{"compound": "MnAsO4", "space_group": "Pnma", "method": "r2SCAN+U", "⟨q_Bader⟩(Mn) [e]": 1.92, "⟨q_Bader⟩(As) [e]": 2.84, "⟨q_Bader⟩(O) [e]": -1.19}
{"compound": "Sc3RuIn", "space_group": "Fmmm", "method": "r2SCAN meta-GGA", "⟨q_Bader⟩(Sc) [e]": 1.37, "⟨q_Bader⟩(Ru) [e]": -2.55, "⟨q_Bader⟩(In) [e]": -1.57}
{"compound": "AgAl7", "space_group": "Fmmm", "method": "r2SCAN meta-GGA", "⟨q_Bader⟩(Ag) [e]": -1.08, "⟨q_Bader⟩(Al) [e]": 0.15}
{"compound": "KBaGaTe3", "space_group": "Cmcm", "method": "r2SCAN+rVV10", "⟨q_Bader⟩(K) [e]": 0.81, "⟨q_Bader⟩(Ba) [e]": 1.41, "⟨q_Bader⟩(Ga) [e]": 0.61, "⟨q_Bader⟩(Te) [e]": -0.94}
{"compound": "AgTeCl", "space_group": "C2/m", "method": "r2SCAN+rVV10", "⟨q_Bader⟩(Ag) [e]": 0.42, "⟨q_Bader⟩(Te) [e]": 0.18, "⟨q_Bader⟩(Cl) [e]": -0.59}
{"compound": "DyOF", "space_group": "R-3m", "method": "r2SCAN meta-GGA", "⟨q_Bader⟩(Dy) [e]": 2.25, "⟨q_Bader⟩(O) [e]": -1.41, "⟨q_Bader⟩(F) [e]": -0.84}
{"compound": "KNaTeCl6", "space_group": "P312", "method": "r2SCAN+rVV10", "⟨q_Bader⟩(K) [e]": 0.88, "⟨q_Bader⟩(Na) [e]": 0.88, "⟨q_Bader⟩(Te) [e]": 1.87, "⟨q_Bader⟩(Cl) [e]": -0.60}
{"compound": "Zr2CrPd9", "space_group": "P4/mmm", "method": "r2SCAN meta-GGA", "⟨q_Bader⟩(Zr) [e]": 1.81, "⟨q_Bader⟩(Cr) [e]": 0.96, "⟨q_Bader⟩(Pd) [e]": -0.51}